Simulation summary

When SnSb2Te3 (P3m1) is calculated with r²SCAN+rVV10, the density is 6.42 g/cm³, the energy above competing phases is 5 meV/atom, the cohesive energy is 2.92 eV/atom and the states at Fermi level is 0.02 per eV per atom.
When HfSiTe4 (Cmc21) is calculated with rev-vdW-DF2, the density is 6.93 g/cm³ and the energy above competing phases is -4 meV/atom.
We ran r²SCAN on BaGeSi3O9 (Ama2) and found that its density is 4.09 g/cm³, its energy above competing phases is 42 meV/atom and its cohesive energy is 6.08 eV/atom.
When SnSb4Te7 (P-3m1) is calculated with optB86b-vdW, the density is 6.39 g/cm³ and the states at Fermi level is 0.001 per eV per atom.
We ran GGA-PBEsol on ZrGeSb (P4/nmm) and found that its density is 7.69 g/cm³, its energy above competing phases is 2 meV/atom and its states at Fermi level is 0.33 per eV per atom.
When Y2Ti3O9 (Pnma) is calculated with r²SCAN, the density is 4.71 g/cm³, the energy above competing phases is 52 meV/atom and the cohesive energy is 6.95 eV/atom.
When Ag3BiSe3 (R3c) is calculated with r²SCAN+rVV10, the density is 7.57 g/cm³, the energy above competing phases is 45 meV/atom and the cohesive energy is 3.06 eV/atom.
When Cu16Cd7CrSn8Te16S16 (Fmm2) is calculated with r²SCAN+rVV10, the density is 5.58 g/cm³, the energy above competing phases is 80 meV/atom and the cohesive energy is 3.40 eV/atom.